DFT results

- sodium indium rhodium chloride (Na2InRhCl6) [R3]: PET-OMat-S+D3(BJ) (machine-learned potential) G_VRH 9.19 GPa, Young's modulus E in the Hill approximation 23.60 GPa, elastic modulus C11 39.03 GPa, elastic modulus C12 17.66 GPa, elastic modulus C13 8.25 GPa, elastic modulus C33 25.14 GPa
- ordered Cd0.25Zn0.75S0.625Se0.375 [P3m1]: optB88-vdW electron effective mass 0.13 m_0
- Nb2TaC3 [Immm]: PBEsol+DMFT calculated band gap 0.00 eV
- In2Ga3As5 [I-4m2]: r2SCAN meta-GGA volume per atom 25.0 Å^3/atom
- Sr3Ca3GeS8 [R-3m]: r2SCAN meta-GGA electron effective mass 0.37 m_0
- C15 NbCr2, (001) biaxial strain, ε = +0.5%: HISS calculated band gap 0.00 eV
- zirconium cobalt nickel silicide (ZrCoNiSi2) [I-4m2], [001] axis strained uniaxially by -2%: r2SCAN meta-GGA magnetic moment per atom 0.27 μB per atom
- rubidium gold selenide (RbAuSe2) [P4/mbm]: SevenNet-l3i5 (machine-learned potential) elastic modulus C44 5.71 GPa, max. Γ phonon freq. (computed cell) 206.9 cm-1, Hill-averaged Poisson ratio 0.359, longitudinal acoustic velocity (polycrystalline average) 2.019 km/s, polycrystalline transverse sound velocity 0.947 km/s, Debye temperature from elastic wave velocities 100.9 K
- HfSSe [P3m1], -2.4% biaxial strain in the (0001) plane, other dimensions held: rVV10 (remark: without LO-TO splitting) highest-frequency Γ mode without LO–TO splitting 324 cm-1
- beryllium cadmium zinc sulfide (Be2CdZn2S5) [R3m], P = 4 GPa: mBEEF (remark: doubtful: the cell isn't fully relaxed) calculated direct gap E_g,dir 3.007 eV
- gallium aluminum arsenide (GaAl2As3) [C222]: DFT (PBEsol) orientationally averaged effective hole mass (harmonic average) 0.183 m_0, G_VRH 40.57 GPa, Young's modulus E in the Hill approximation 102.3 GPa, Hill-averaged Poisson ratio 0.261, Vickers hardness predicted by an empirical model 6.126 GPa
- intermetallic Mo2IrNi [Pmm2]: HISS polycrystalline transverse sound velocity 3.197 km/s, Debye temperature from elastic wave velocities 446.2 K
- In2Al5As5P2 [R3m]: r2SCAN meta-GGA lowest zone-center optical phonon frequency (negative if imaginary) 32.96 cm-1, κ_l,avg (300 K) 25.10 W m⁻¹ K⁻¹, lattice thermal conductivity perpendicular to the c axis at room temperature 31.02 W m⁻¹ K⁻¹, c-axis lattice thermal conductivity at room temperature 13.26 W m⁻¹ K⁻¹, mean phonon thermal conductivity κ_ph at room temperature, excluding phonon-isotope scattering 25.13 W m⁻¹ K⁻¹
- ordered Ga0.25In0.75As0.5P0.25Sb0.25 [Cm]: DFT (PBEsol) ΔE_f -0.16 eV/atom
- intermetallic Sn2CuIn [P4/mmm]: r2SCAN meta-GGA volume per atom 22.7 Å^3/atom
- scandium indium zirconium selenide (Sc3In3ZrSe8) [R-3m]: DFT (PBEsol) G_VRH 27.61 GPa, Young's modulus E in the Hill approximation 67.03 GPa, elastic modulus C11 83.43 GPa, elastic modulus C12 20.17 GPa, elastic modulus C13 19.52 GPa, elastic modulus C33 67.85 GPa